Calculated properties

According to derived from the RPA on the spins' coupling (on r2SCAN+U's orbitals), Fe2O2(TeO3) in P2_1/c has a ΔE_RPA = E(FM) − E(lowest antiparallel order) of 128 meV per magnetic atom.
According to derived from the RPA on the spins' coupling (on r2SCAN+U's orbitals), NiH6C4O6 in P2_1/c has a ΔE_RPA = E(FM) − E(lowest antiparallel order) of 7.9 meV per magnetic atom.
According to derived from the RPA on the spins' coupling (on r2SCAN+U's orbitals), Cu2CoSiO5 in C2/m (remark: too small to rank the orders) has a ΔE_RPA = E(FM) − E(lowest antiparallel order) of 3.4 meV per magnetic atom.
At the derived from the RPA on the spins' coupling (on r2SCAN+U's orbitals) level, KCr3(SO4)2(OH)6 in R-3m (remark: too small to rank the orders) shows a ΔE_RPA = E(FM) − E(lowest antiparallel order) of 5 meV per magnetic atom.
According to derived from the RPA on the spins' coupling (on r2SCAN+U's orbitals), the calcium molybdenum fluoride CaMoF6 in R-3 (remark: too small to rank the orders) has a ΔE_RPA = E(FM) − E(lowest antiparallel order) of 0.0 meV per magnetic atom.
According to derived from the RPA on the spins' coupling (on r2SCAN+U's orbitals), V2OF5 in P1 (remark: too small to rank the orders) has a ΔE_RPA = E(FM) − E(lowest antiparallel order) of 1.8 meV per magnetic atom.
According to derived from the RPA on the spins' coupling (on r2SCAN+U's orbitals), NiAsO3 in P-31m has a ΔE_RPA = E(FM) − E(lowest antiparallel order) of 7.8 meV per magnetic atom.
At the derived from the RPA on the spins' coupling (on r2SCAN+U's orbitals) level, MnTi3V2(PO4)6 in R3 shows a ΔE_RPA = E(FM) − E(lowest antiparallel order) of 11 meV per magnetic atom.
At the derived from the RPA on the spins' coupling (on r2SCAN+U's orbitals) level, MnSc2Se2S2 in Cm shows a ΔE_RPA = E(FM) − E(lowest antiparallel order) of 7 meV per magnetic atom.
According to derived from the RPA on the spins' coupling (on r2SCAN+U's orbitals), Mn2GeO4 in Pnma has a ΔE_RPA = E(FM) − E(lowest antiparallel order) of 19 meV per magnetic atom.
At the derived from the RPA on the spins' coupling (on r2SCAN+U's orbitals) level, VSb4O12 in P1 (remark: too small to rank the orders) shows a ΔE_RPA = E(FM) − E(lowest antiparallel order) of 0.0 meV per magnetic atom.
According to derived from the RPA on the spins' coupling (on r2SCAN+U's orbitals), the titanium vanadium oxide TiV3O9 in Cc (remark: too small to rank the orders) has a ΔE_RPA = E(FM) − E(lowest antiparallel order) of 0.7 meV per magnetic atom.
At the derived from the RPA on the spins' coupling (on r2SCAN+U's orbitals) level, the manganese gallium oxide Mn3Ga2O8 in C2/m (remark: too small to rank the orders) shows a ΔE_RPA = E(FM) − E(lowest antiparallel order) of 4.7 meV per magnetic atom.
According to derived from the RPA on the spins' coupling (on r2SCAN+U's orbitals), CoH6C4O6 in P2_1/c (remark: too small to rank the orders) has a ΔE_RPA = E(FM) − E(lowest antiparallel order) of 4.7 meV per magnetic atom.
At the derived from the RPA on the spins' coupling (on r2SCAN+U's orbitals) level, Ca2VO3 in P-3m1 shows a ΔE_RPA = E(FM) − E(lowest antiparallel order) of 85 meV per magnetic atom.
At the derived from the RPA on the spins' coupling (on r2SCAN+U's orbitals) level, the manganese scandium oxide MnSc2O4 in Fd-3m shows a ΔE_RPA = E(FM) − E(lowest antiparallel order) of 3.4 meV per magnetic atom.
At the derived from the RPA on the spins' coupling (on r2SCAN+U's orbitals) level, rhombohedral LaFeO3 shows a ΔE_RPA = E(FM) − E(lowest antiparallel order) of 215 meV per magnetic atom.
At the derived from the RPA on the spins' coupling (on r2SCAN+U's orbitals) level, RuC4O4F6 in P-1 (remark: too small to rank the orders) shows a ΔE_RPA = E(FM) − E(lowest antiparallel order) of 0.0 meV per magnetic atom.
According to derived from the RPA on the spins' coupling (on r2SCAN+U's orbitals), Sr(VO)2(PO4)2 in Fdd2 (remark: too small to rank the orders) has a ΔE_RPA = E(FM) − E(lowest antiparallel order) of 0.5 meV per magnetic atom.
According to derived from the RPA on the spins' coupling (on r2SCAN+U's orbitals), Li4Mn3O8 in R-3m (remark: too small to rank the orders) has a ΔE_RPA = E(FM) − E(lowest antiparallel order) of -2 meV per magnetic atom.
At the derived from the RPA on the spins' coupling (on r2SCAN+U's orbitals) level, CaFe3Si4O12 in C2 (remark: too small to rank the orders) shows a ΔE_RPA = E(FM) − E(lowest antiparallel order) of 0.9 meV per magnetic atom.
According to derived from the RPA on the spins' coupling (on r2SCAN+U's orbitals), double perovskite NaLa2RuO6 has a ΔE_RPA = E(FM) − E(lowest antiparallel order) of 5 meV per magnetic atom.
At the derived from the RPA on the spins' coupling (on r2SCAN+U's orbitals) level, RbLiFe2Si4O12 in C2 shows a ΔE_RPA = E(FM) − E(lowest antiparallel order) of 10 meV per magnetic atom.
At the derived from the RPA on the spins' coupling (on r2SCAN+U's orbitals) level, CoFe2O4 in Imma shows a ΔE_RPA = E(FM) − E(lowest antiparallel order) of 204 meV per magnetic atom.
According to derived from the RPA on the spins' coupling (on r2SCAN+U's orbitals), the nickel vanadium oxide Ni2V4O9 in Cc has a ΔE_RPA = E(FM) − E(lowest antiparallel order) of 41 meV per magnetic atom.